compound & space group & case & method & surface energy σ [J m-2] \\
\hline
BaCdOPo & P63mc & (11-20) surface, 4.5 Å film & hybrid DFT (HSE06) & 0.25 \\